DFT results

crystal  symmetry  case  method  remark  result
Y6As2SbBi3  C2/m  at 4 GPa  hybrid DFT (HSE06)  -  density of states N(E) averaged over approximately EF ± 0.4 eV 0.106 states/eV per atom
Pt4S3Se7Ti  P3m1  -  GFN1-xTB (tight binding)  doubtful: it relaxed to a cell whose proportions differ from the given one's by over 8%  density of states N(E) averaged over approximately EF ± 0.4 eV 0.746 states/eV per atom
Co12NbTaTi2  P4/mmm  uniaxial [100] strain of +1.6%  DFT (PBEsol)  -  density of states N(E) averaged over approximately EF ± 0.4 eV 1.264 states/eV per atom; strain energy 1.920 meV/atom; uniaxial stress σ (positive in tension) 3.609 GPa
Si8TaW3  C2/m  +2.4% [001]/[010] shear strain  DFT (PBEsol)  -  density of states N(E) averaged over approximately EF ± 0.4 eV 0.215 states/eV per atom; strain energy 4.586 meV/atom; shearing stress 4.450 GPa
CrMo2N4Ru  P3m1  ordering with P3m1 symmetry, 9% of pairs unlike  optB86b-vdW  -  density of states N(E) averaged over approximately EF ± 0.4 eV 0.654 states/eV per atom
Pt6Ta7  R-3m  uniaxial [11-20] strain of -1%  hybrid DFT (HSE06)  -  density of states N(E) averaged over approximately EF ± 0.4 eV 0.497 states/eV per atom
Al5Rh6Ti  Cmmm  -  DFT (r2SCAN)  -  density of states N(E) averaged over approximately EF ± 0.4 eV 0.453 states/eV per atom
CuKS3U  Cmcm  uniaxial [001] strain of +1%  AM05  -  density of states N(E) averaged over approximately EF ± 0.4 eV 1.020 states/eV per atom; spin polarisation near the Fermi level 97.58 %; max. atomic spin moment ms 1.980 Bohr magnetons
In3PbRu2  Pmna  -  OFR2  -  density of states N(E) averaged over approximately EF ± 0.4 eV 0.591 states/eV per atom
Co6IrNi5  Cmmm  -  HISS  -  density of states N(E) averaged over approximately EF ± 0.4 eV 0.333 states/eV per atom; spin polarisation near the Fermi level -38.55 %; max. atomic spin moment ms 2.118 Bohr magnetons
As5Ga  Cc  at a pressure of 6 GPa  rev-vdW-DF2  -  density of states N(E) averaged over approximately EF ± 0.4 eV 0.336 states/eV per atom
Al6CuRu2  C2/m  chemically ordered, C2/m  hybrid DFT (HSE06)  -  density of states N(E) averaged over approximately EF ± 0.4 eV 0.382 states/eV per atom
AuCu2Pd6Sn3  Pmmm  -1.5% isotropic strain within the (010) plane  hybrid DFT (HSE06)  -  density of states N(E) averaged over approximately EF ± 0.4 eV 0.370 states/eV per atom; strain energy 3.126 meV/atom; average in-plane stress (σxx + σyy)/2 (tensile > 0) -1.980 GPa
Nb2Ru6Ta3Ti  P4mm  -  DFT (PBEsol)  -  density of states N(E) averaged over approximately EF ± 0.4 eV 0.838 states/eV per atom; G_Hill 87.46 GPa; polycrystalline Young's modulus (Hill) 235.1 GPa; C11 400.3 GPa; C12 151.1 GPa; C13 201.2 GPa
MnNb2S4Se2  P3m1  ferromagnetic (10-10) planes stacked antiferromagnetically  r²SCAN+rVV10  -  density of states N(E) averaged over approximately EF ± 0.4 eV 0.561 states/eV per atom; max. atomic spin moment ms 3.182 Bohr magnetons
Al5Ga3N4As4  Cm  -  hybrid DFT (HSE06)  -  density of states N(E) averaged over approximately EF ± 0.4 eV 0.059 states/eV per atom